According to DD-RSH-CAM, S vacancy in Mg2ZnSe2S (Cmc21) has a transition level above valence band (+2/0) of 2.42 eV, a transition level below conduction band (+2/0) of 1.97 eV, a transition level above valence band (0/-1) of 4.06 eV, a transition level below conduction band (0/-1) of 0.33 eV, a transition level above valence band (-1/-2) of 4.26 eV and a transition level below conduction band (-1/-2) of 0.13 eV.
At the DFT (r2SCAN) level, a random alloy of Ti2.25V0.75B4 (Immm) shows a volume of 9.3 Å³/atom.
According to hybrid DFT (HSE06), the (101̄1) face of Ba₃CaPdO₆ (barium calcium palladium oxide) (R3̄c) (Ba-terminated, with O beneath, from the bulk band edges) has an electron affinity of 1.43 eV.
According to DFT (r2SCAN), BiZn2VO6 (P-1) has a volume of 13.0 Å³/atom.
At the r²SCAN with HSE06 band edges level, Eu_{Pb} in Pb₅ZrTi₄O₁₅ (PZT 20/80) (Cmm2) (atomic position 4e: 0, 0.2, -0.01) shows a zero phonon line (hole capture at charge 0) of 1.62 eV, a relaxation energy (hole capture at charge 0) of 0.50 eV, a mean phonon energy (hole capture at charge 0) of 57 meV, a lower bound on the Huang Rhys factor (hole capture at charge 0) of 8.9, a classical barrier to nonradiative capture (hole capture at charge 0) of 0.61 eV and an emission peak if radiative (hole capture at charge 0) of 1.11 eV.
At the r²SCAN+U level, the (012) face of Hf₂MoO₆ (hafnium molybdenum oxide) (P1̄) (O-terminated, with O and Hf₂MoO₂ beneath) shows a filled surface states above valence top of 0.22 eV and a tensile surface stress averaged over directions of 3.1 N/m.
According to hybrid DFT (HSE06), Li_{Mg} in CsMgH₃ (cesium magnesium hydride) (R3̄m) (6c site (0, 0, 0.38)) has a transition level above valence band (+1/-1) of 2.08 eV and a transition level below conduction band (+1/-1) of 1.60 eV.
According to r²SCAN+rVV10 with HSE06 band edges, Br_{S} in Ba₂P₂S₆ (barium hexathiohypodiphosphate) (P2₁/c) (Wyckoff 4e, fractional coordinates (0.31, 0.53, 0.25), defect formation energy minimized over allowed chemical potentials) has a formation energy with Fermi level at valence band top (charge +1) of -0.58 eV, a formation energy with Fermi level at valence band top (charge 0) of 1.54 eV and a formation energy with Fermi level at valence band top (charge -1) of 3.76 eV.
At the DFT (r2SCAN) level, the (101) face of Ru-Zn-Sn compound Ru₂Zn₃Sn₂ (Pnma) (Zn-terminated, with Ru beneath) shows a work function of 4.19 eV.
At the r²SCAN+rVV10 level, the (111) surface of PbTe3 (P4/mmm) (ending in PbTe over 2 Te) shows a work function of 4.29 eV.
At the DFT (r2SCAN) level, the (100) face of MnP-type nickel monosilicide (Pnma) (Si-terminated, with 2 Ni beneath) shows an outer atoms move out from slab middle (Si) of -0.11 Å.
According to r²SCAN with HSE06 band edges, Cl_{O} in Na₁₄Cd₂O₉ (sodium cadmium oxide) (P3̄) (Wyckoff position 1a at (0, 0, 0), chemical potentials most favourable to the defect) has a formation energy with Fermi level at valence band top (charge +1) of -1.70 eV and a formation energy with Fermi level at valence band top (charge 0) of 1.09 eV.